Compound & Functional & Remark & Result \\
\hline
orthorhombic Cr3C2(001)/SiO2(001) [P43212] contact & r2SCAN+rVV10 with HSE06 band edges & this method failed a lab check: a barrier's change between two metals on one substrate & n-type Schottky barrier 3.23 eV; p-type Schottky barrier 4.37 eV \\
LaAlO3(11−20) (rhombohedral perovskite structure)–Pt(111) interface & r2SCAN+rVV10 with HSE06 band edges & - & n-type Schottky barrier 2.44 eV \\